[r2SCAN meta-GGA] Cu₂Ga₂SeS₃ in C2, (11-1) surface, CuGaSeS termination above GaS₂, from the bulk band edges: electron affinity = 4.20 eV
[r2SCAN meta-GGA] Mg₃MoN₄ in Pmn2₁, (010) surface, Mg₂N₂ termination above MgMoN, from the bulk band edges: ionization potential = 5.12 eV
[r2SCAN meta-GGA] Ti3O2 in R-3c, (10-11) surface, ending in Ti over O, Ti and O: tensile surface stress averaged over directions = 0.9 N/m
[r2SCAN+U] NaLaNiWO6 in P21/m, (010) surface, ending in half a plane of O over NaLaNiWO2: filled surface states above valence top = 0.17 eV, empty surface states below conduction bottom = 0.71 eV, tensile surface stress averaged over directions = 0.1 N/m
[HSE06 hybrid DFT] anatase titanium dioxide, magnesium-on-titanium substitution next to an oxygen vacancy: binding energy (positive if they attract) (Mg_Ti(-2) + v_O(+2) → Mg_Ti–v_O(0)) = 0.35 eV
[HSE06 hybrid DFT] BaMgO₂ in Cmcm, aluminum-on-magnesium substitution: transition level above valence band (+1/0) = 4.65 eV, transition level below conduction band (+1/0) = 0.03 eV
[r2SCAN with HSE06 band edges] alpha-dibismuth trimolybdenum dodecaoxide, fluorine-on-oxygen substitution, 4e site (0.38, 0.21, 0.43) (remark: further charges may be stable): unpaired electrons (charge +1) = 0.00, unpaired electrons (charge 0) = 1
[r2SCAN meta-GGA] germanium dioxide in P4₂/mnm, V_Ge-mediated Nb_Ge diffusion, rutile, 3- charge state: migration barrier (along [0 0 1]) = 4.22 eV, top of the highest hop in which the guest moves = 3.20 eV, upper bound on the migration barrier (in all three dimensions) = 4.33 eV
[r2SCAN meta-GGA] CaCo₂Si₂ in I4/mmm, (103) surface, Co termination above Si: surface energy = 1.60 J/m2
[r2SCAN meta-GGA] RuRhGa₂ in Fm-3m, (111) surface, Rh termination above Ga: work function = 4.69 eV
[r2SCAN meta-GGA] La₅NiGa₂ in Pbam, (100) surface, La termination above La and Ga: tensile surface stress averaged over directions = 1.1 N/m
[HSE06 hybrid DFT] LaAg(SeO₄)₂ in P-1, (001) surface, O termination above O and O, from the bulk band edges: ionization potential = 7.93 eV
[r2SCAN with HSE06 band edges] BaCaGa4O8 in Imm2, La on Ca's site, in the growth that favours it most: formation energy with Fermi level in mid gap = -1.23 eV
[r2SCAN meta-GGA] Sc₂Ti₂GeSi in P4mm, neutral germanium vacancy, Ge-rich: unrelaxed formation energy = 3.80 eV, change of net moment = 0.6 μB
[r2SCAN with HSE06 band edges] MgTi2O2(PO4)2 in P21/c, Mg vacancy, in the growth that favours it most: formation energy with Fermi level at valence band top (charge +2) = 2.00 eV, formation energy with Fermi level at valence band top (charge +1) = 2.96 eV, formation energy with Fermi level at valence band top (charge -1) = 5.00 eV, formation energy with Fermi level at valence band top (charge -2) = 6.88 eV
[r2SCAN meta-GGA] YbAuIn in P-62m, isolated Ta solute atom (remark: it replaces Yb; with a chemical potential of -1.69 eV for the replaced atom): heat of solution from its element = 1.49 eV